Computed values

UPd2Sn2 (I4/mmm) | MACE-MPA-0 (machine-learned potential) (remark: doubtful: it relaxed to a cell whose proportions differ from the given one's by over 8%) | mean atomic volume 22.2 Å³ per atom
YInCl6 (C2/m) | rev-vdW-DF2 | mean atomic volume 28.1 Å³ per atom
BaLaFe2O5 (P4/mmm), spin polarization neglected | DFT (PBEsol) | mean atomic volume 12.2 Å³ per atom
Ni4Ru3Al (Pmmm), +1.5% equibiaxial strain in (001) | PET-OMAD-S (machine-learned potential) | mean atomic volume 12.0 Å³ per atom